First-principles data

formula & system & theory & remark & core-level C 1s binding-energy shift (relative to C bonded to 3 C and Sr in gaseous Sr(C5Me5)2) [eV] \\
\hline
(101)-oriented α-cristobalite SiO2 with a single-silanol surface concentration of 4.9 × 10¹⁴ cm⁻² & C atom (in C10H16, which has no bond to the surface; bonded to 3 C; one of 4 alike) of reacted Sr(C5Me5)2 (split into C10H15Sr (on O) and C10H16 (with H from the slab, with no bond to the surface)), coverage 0.61 per nm² & PBEsol ΔSCF on r2SCAN+rVV10 geometries & not checked against measurements; other products may be lower & 0.72 \\